Simulation summary

Crystal & Case & Functional & Remark & Kinetic energy of the primary knock-on atom at 28.01 fs [eV] & Kinetic energy of the primary knock-on atom at 42.02 fs [eV] & Kinetic energy of the primary knock-on atom at 62.42 fs [eV] & Kinetic energy of the primary knock-on atom at 93.19 fs [eV] & Kinetic energy of the primary knock-on atom at 138.79 fs [eV] & Kinetic energy of the primary knock-on atom at 209.22 fs [eV] \\
\hline
InGaZnO4 & recoiling O atom, layered, Ga/Zn-ordered structure, axes b < a < c, bonded to 2 Ga and 2 Zn, 182-atom cell at 0 K, kicked along [1 -0.3 -0.75], 42° from pointing at a bonded neighbour, on a line that passes 0.3 Å from the O atom 2.6 Å ahead, one trajectory after a recoil of 24.8 eV & r²SCAN molecular dynamics & may be off, as a trajectory didn't conserve energy well & 0.11 & 2.16 & 1.36 & 0.74 & 0.15 & 0.15 \\